Crystal	Symmetry	Functional	Result
Al4Mn3CaO12	Im-3	r2SCAN+U	total magnetic moment per atom 0.6 μ_B/atom
Tl3VSe4	I-43m	r2SCAN+rVV10	total magnetic moment per atom 0.0 μ_B/atom
Rb3CrO7C2	P2/m	r2SCAN+U	density ρ 3.41 g/cc; energy above the convex hull of competing phases 81 meV atom⁻¹
LiOCN	R3m	DFT-r2SCAN	ΔH_f -1.1 eV/atom